Computed values

* Y$_{8}$AlSi$_{2}$O$_{16}$(AsO$_{4}$) (P1): r2SCAN B$_{0}$ 92 GPa
* Cu$_{2}$Ga$_{2}$W$_{3}$MoO$_{16}$ (P1): HSE06 calculated electronic band gap E$_{g}$ with SOC included 4.21 eV, theoretical density 3.51 g/cm3, ΔE vs. competing phases 19 meV per atom